tetragonal HfSnO4 (I41/amd, no. 141); DD-PBE0; theoretical Eg: 4.85 eV
zinc-blende beryllia, +3% biaxial strain in the (001) plane, other dimensions held; hybrid DFT (HSE06); theoretical Eg: 8.31 eV; vs observed: unstrained BeO (P63mc): band gap 10.59 eV (ground-state structure, not zinc-blende)
tetragonal InGaAsP (P-4m2, no. 115); DFT (PBEsol); theoretical Eg: 0.36 eV
tetragonal SrPdAl3 (I4mm, no. 107); HISS; theoretical Eg: 0.00 eV